formula & system & functional & remark & result \\
\hline
InGaZnO$_4$ in the amorphous phase & Zn atom (bonded to 4 O; 3.80 Å from the defect) at interstitial H (charge +1; as a hydroxyl; nearest metals Zn at 2.2 Å, Ga at 2.3 Å, In at 2.4 Å, In at 2.6 Å and Zn at 2.7 Å) & r2SCAN & such values missed their lab check; a learned potential made the glass & nuclear quadrupole coupling constant C_Q of ⁶⁷Zn -20.1 MHz; quadrupolar asymmetry 0.84 \\
amorphous indium gallium zinc oxide with an atomic ratio of In:Ga:Zn = 1:1:2 & Zn atom (bonded to 4 O; 3.69 Å from the defect) at an O vacancy holding one H (charge -1; as H on metal; the missing O was bonded to 2 In and 2 Zn; nearest metals Zn at 1.6 Å, In at 1.9 Å, Zn at 2.3 Å, In at 2.8 Å and Zn at 3.5 Å) & r2SCAN & such values missed their lab check; a learned potential made the glass; metals trap two of the electrons, and in HSE06 such forms are almost never as stable as charge +1 & nuclear quadrupole coupling constant C_Q of ⁶⁷Zn 15.2 MHz; quadrupolar asymmetry 0.26 \\
a-GaZnO (Ga:Zn = 1:1) & Zn atom (with a share of the trapped electrons; neighbours O at 2.02, 2.03 and 2.47 Å; nearest metal Zn at 2.41 Å; 2.78 Å from the defect) at interstitial H (charge -1; as a hydroxyl; nearest metals Ga at 2.5 Å, Ga at 2.5 Å, Zn at 2.5 Å, Zn at 2.6 Å and Zn at 2.8 Å) & HSE06 on r2SCAN geometries & such values missed their lab check; a learned potential made the glass; metals trap two of the electrons, and in HSE06 such forms are almost never as stable as charge +1; the sign means little, as η is near 1 & nuclear quadrupole coupling constant C_Q of ⁶⁷Zn -34.1 MHz; quadrupolar asymmetry 0.89 \\
a-InZnO (In:Zn = 1:5) & Zn atom (bonded to 4 O; 2.83 Å from the defect) at interstitial H (charge +1; as a hydroxyl; nearest metals Zn at 2.5 Å, Zn at 2.5 Å, Zn at 2.6 Å, Zn at 2.7 Å and Zn at 2.8 Å) & LAK on r2SCAN geometries & such values missed their lab check; a learned potential made the glass; includes a lasting rearrangement of the glass & nuclear quadrupole coupling constant C_Q of ⁶⁷Zn 19.9 MHz \\
amorphous In-Ga-Zn oxide (In:Ga:Zn = 1:2:1) & Zn atom (bonded to 5 O; 3.62 Å from the defect) at an O vacancy holding one H (charge -1; as H on metal; the missing O was bonded to 1 In, 2 Ga and 1 Zn; nearest metals Ga at 1.8 Å, In at 2.0 Å, In at 2.2 Å, Zn at 2.5 Å and In at 3.2 Å) & LAK on r2SCAN geometries & such values missed their lab check; a learned potential made the glass; the structure isn't a minimum in HSE06; metals trap two of the electrons, and in HSE06 such forms are almost never as stable as charge +1 & nuclear quadrupole coupling constant C_Q of ⁶⁷Zn 19.1 MHz \\
a-InZnO (In:Zn = 1:1) & Zn atom (bonded to 4 O at 1.93 to 1.98 Å) (the higher in coupling of 2 such), melt-quench model no. 3, without defects & r2SCAN & such values missed their lab check; a learned potential made the glass & nuclear quadrupole coupling constant C_Q of ⁶⁷Zn 29.0 MHz; quadrupolar asymmetry 0.25 \\
amorphous In-Zn oxide (In:Zn = 1:3) & Zn atom (bonded to 4 O; 3.71 Å from the defect) at an O vacancy holding one H (charge -1; as H on metal; the missing O was bonded to 2 In and 2 Zn; nearest metals Zn at 1.8 Å, In at 2.0 Å, In at 2.3 Å, Zn at 2.4 Å and Zn at 3.3 Å) & HSE06 on r2SCAN geometries & such values missed their lab check; a learned potential made the glass; it may ionize in a larger cell; metals trap two of the electrons, and in HSE06 such forms are almost never as stable as charge +1; the sign means little, as η is near 1 & nuclear quadrupole coupling constant C_Q of ⁶⁷Zn -29.5 MHz \\
amorphous indium gallium zinc oxide with an atomic ratio of In:Ga:Zn = 4:1:1 & Zn atom (bonded to 4 O at 1.92 to 2.04 Å), melt-quench model no. 4, without defects & r2SCAN with semicore states & such values missed their lab check; a learned potential made the glass & nuclear quadrupole coupling constant C_Q of ⁶⁷Zn 24.2 MHz \\
amorphous In-Ga-Zn oxide (In:Ga:Zn = 1:1:4) & Zn atom (bonded to 4 O; 3.25 Å from the defect) at interstitial H (charge +1; as a hydroxyl; nearest metals Zn at 2.5 Å, Zn at 2.5 Å, Zn at 2.6 Å, Zn at 2.7 Å and Ga at 3.2 Å) & r2SCAN & such values missed their lab check; a learned potential made the glass & nuclear quadrupole coupling constant C_Q of ⁶⁷Zn 17.7 MHz; quadrupolar asymmetry 0.40 \\
amorphous indium gallium zinc oxide with an atomic ratio of In:Ga:Zn = 3:2:1 & Zn atom (bonded to 4 O and 1 H; to 5 O without the defect; 1.99 Å from the defect) at an O vacancy holding one H (charge -1; as H on metal; the missing O was bonded to 2 In and 1 Zn; nearest metals In at 2.0 Å, Zn at 2.3 Å, In at 2.5 Å, Ga at 2.8 Å and Ga at 3.4 Å) & HSE06 on r2SCAN geometries & such values missed their lab check; a learned potential made the glass; it may ionize in a larger cell; metals trap two of the electrons, and in HSE06 such forms are almost never as stable as charge +1 & nuclear quadrupole coupling constant C_Q of ⁶⁷Zn 22.6 MHz \\
amorphous indium gallium zinc oxide with an atomic ratio of In:Ga:Zn = 3:1:1 & Zn atom (bonded to 4 O at 1.91 to 2.12 Å), melt-quench model no. 4, without defects & r2SCAN & such values missed their lab check; a learned potential made the glass & nuclear quadrupole coupling constant C_Q of ⁶⁷Zn 25.1 MHz; quadrupolar asymmetry 0.38 \\
a-GaZnO (Ga:Zn = 1:2) & Zn atom (bonded to 4 O at 1.89 to 2.07 Å), melt-quench model no. 2, without defects & r2SCAN & such values missed their lab check; a learned potential made the glass; the sign means little, as η is near 1 & nuclear quadrupole coupling constant C_Q of ⁶⁷Zn 21.9 MHz; quadrupolar asymmetry 0.94 \\
amorphous indium gallium zinc oxide with an atomic ratio of In:Ga:Zn = 2:1:1 & Zn atom (bonded to 4 O at 1.93 to 2.03 Å), melt-quench model no. 1, without defects & HSE06 on r2SCAN geometries & such values missed their lab check; a learned potential made the glass & nuclear quadrupole coupling constant C_Q of ⁶⁷Zn -16.1 MHz \\
a-InZnO (In:Zn = 1:2) & Zn atom (bonded to 4 O; 2.52 Å from the defect) at interstitial H (charge -1; as a hydroxyl; nearest metals Zn at 2.5 Å, Zn at 2.5 Å, Zn at 2.7 Å, In at 2.9 Å and Zn at 3.1 Å) & r2SCAN & such values missed their lab check; a learned potential made the glass; it may ionize in a larger cell; metals trap two of the electrons, and in HSE06 such forms are almost never as stable as charge +1; includes a lasting rearrangement of the glass & nuclear quadrupole coupling constant C_Q of ⁶⁷Zn 13.0 MHz; quadrupolar asymmetry 0.87 \\
amorphous indium gallium zinc oxide with an atomic ratio of In:Ga:Zn = 1:3:2 & Zn atom (bonded to 4 O at 1.88 to 2.07 Å), melt-quench model no. 5, without defects & r2SCAN & such values missed their lab check; a learned potential made the glass; the sign means little, as η is near 1 & nuclear quadrupole coupling constant C_Q of ⁶⁷Zn -31.7 MHz; quadrupolar asymmetry 0.98 \\
amorphous indium gallium zinc oxide with an atomic ratio of In:Ga:Zn = 1:3:6 & Zn atom (bonded to 4 O; 3.69 Å from the defect) at an O vacancy holding two H (charge +2; as one H on metal and a hydroxyl; the missing O was bonded to 1 In, 1 Ga and 2 Zn; nearest metals Ga at 1.9 Å, Zn at 2.0 Å, Zn at 2.2 Å, In at 3.1 Å and Ga at 3.5 Å) & r2SCAN & such values missed their lab check; a learned potential made the glass & nuclear quadrupole coupling constant C_Q of ⁶⁷Zn 18.2 MHz; quadrupolar asymmetry 0.39 \\
amorphous Ga-Zn oxide (Ga:Zn = 1:5) & Zn atom (bonded to 4 O; 3.58 Å from the defect) at interstitial H (charge +1; as a hydroxyl; nearest metals Ga at 2.3 Å, Zn at 2.6 Å, Ga at 2.7 Å, Zn at 2.9 Å and Zn at 3.1 Å) & HSE06 on r2SCAN geometries & such values missed their lab check; a learned potential made the glass & nuclear quadrupole coupling constant C_Q of ⁶⁷Zn -16.7 MHz \\
amorphous indium gallium zinc oxide with an atomic ratio of In:Ga:Zn = 2:1:2 & Zn atom (bonded to 4 O; 3.61 Å from the defect) at interstitial H (charge -1; as H on metal; nearest metals In at 1.8 Å, In at 2.0 Å, In at 3.0 Å, Ga at 3.0 Å and Zn at 3.2 Å) & LAK on r2SCAN geometries & such values missed their lab check; a learned potential made the glass; usually not the lowest form at this charge & nuclear quadrupole coupling constant C_Q of ⁶⁷Zn -14.4 MHz \\
amorphous indium gallium zinc oxide with an atomic ratio of In:Ga:Zn = 4:2:3 & Zn atom (bonded to 5 O; 2.36 Å from the defect) at interstitial H (charge -1; as a hydroxyl; nearest metals Zn at 2.4 Å, In at 2.6 Å, In at 2.6 Å, In at 3.0 Å and In at 3.0 Å) & HSE06 on r2SCAN geometries & such values missed their lab check; a learned potential made the glass; it may ionize in a larger cell; metals trap two of the electrons, and in HSE06 such forms are almost never as stable as charge +1; includes a lasting rearrangement of the glass & nuclear quadrupole coupling constant C_Q of ⁶⁷Zn -10.9 MHz \\
amorphous indium gallium zinc oxide with an atomic ratio of In:Ga:Zn = 2:2:1 & Zn atom (bonded to 4 O; 2.59 Å from the defect) at interstitial H (charge -1; as a hydroxyl; nearest metals Zn at 2.6 Å, In at 2.7 Å, In at 2.8 Å, In at 3.0 Å and Ga at 3.2 Å) & HSE06 on r2SCAN geometries & such values missed their lab check; a learned potential made the glass; metals trap two of the electrons, and in HSE06 such forms are almost never as stable as charge +1; includes a lasting rearrangement of the glass & nuclear quadrupole coupling constant C_Q of ⁶⁷Zn -28.6 MHz \\
amorphous indium gallium zinc oxide with an atomic ratio of In:Ga:Zn = 5:1:6 & Zn atom (bonded to 4 O; 2.29 Å from the defect) at interstitial H (charge -1; as a hydroxyl; nearest metals Zn at 2.3 Å, Zn at 2.4 Å, Zn at 2.8 Å, Zn at 2.8 Å and In at 2.8 Å) & HSE06 on r2SCAN geometries & such values missed their lab check; a learned potential made the glass; it may ionize in a larger cell; metals trap two of the electrons, and in HSE06 such forms are almost never as stable as charge +1; includes a lasting rearrangement of the glass & nuclear quadrupole coupling constant C_Q of ⁶⁷Zn 31.5 MHz \\